Crystal & Symmetry & System & Functional & Remark & Result \\
\hline
LaLuSe3 & Pnma, no. 62 & - & HSEsol & without LO-TO splitting & maximum zone-center phonon frequency (no LO-TO splitting) 212 cm-1 \\
NbZr2TiN4 & Pmm2, no. 25 & - & DFT (PBEsol) & - & Debye temperature from elastic constants 680.4 K \\
Mg5ZnSSe2Te3 & Pm, no. 6 & - & r2SCAN-L & - & m_e* 0.22 m_0 \\
ordered Mg0.25Zn0.5Cd0.25Te & Pm, no. 6 & - & revPBE0 & - & theoretical band gap 2.80 eV \\
Sc2S2Te & Immm, no. 71 & under biaxial strain of +4.5% in the (100) plane, other dimensions fixed & DFT-LDA & - & strain energy per atom 38.72 meV/atom; ⟨σ_∥⟩ (tension positive) 5.413 GPa \\
TeCl3 & Cm, no. 8 & - & DSH & - & theoretical band gap 4.84 eV \\
BeCd2ZnS4 & R3m, no. 160 & uniaxial strain ε = -1.2% along [11-20] & DFT (r2SCAN) & without LO-TO splitting & maximum zone-center phonon frequency (no LO-TO splitting) 608 cm-1 \\
ScAl2N3 & I-4m2, no. 119 & -2.25% uniaxial deformation along [100], cell otherwise fixed & TPSS & - & theoretical E_g^dir 2.303 eV \\
Mg2Hg2Se3Te & P3m1 & -1% biaxial strain in the (0001) plane & GW (G0W0@HSE06) & - & theoretical band gap 1.08 eV \\
InSbS3 & Cmc21 & -2.4% uniaxial strain along [010] & PBE0 & - & theoretical E_g^dir 2.296 eV \\
ScNi4Pb & Cmmm, no. 65 & in the unit cell of ScNi4Ga & DFT (PBEsol) & - & N(E) within ~0.2 eV of E_F 0.735 states/eV per atom \\
LiRhSe2 & P-3m1, no. 164 & - & PET-OMat-S (machine-learned potential) & - & lowest Γ-point phonon frequency excluding acoustic modes (imaginary reported as negative) 171.6 cm-1 \\
BiSbAs2 & R3m, no. 160 & - & HSE06+D3(BJ) & - & cell volume per atom 25.9 Å3/atom \\
RbLuTe2 & R-3m, no. 166 & - & AM05 & - & theoretical band gap 1.25 eV \\
CaIr2SiGe & I4mm & - & DFT (r2SCAN) & - & formation energy from the elements -0.88 eV atom⁻¹ \\
Sc2BiO2 & I4/mmm & - & DFT (r2SCAN) & - & lowest Γ-point phonon frequency excluding acoustic modes (imaginary reported as negative) 53.76 cm-1 \\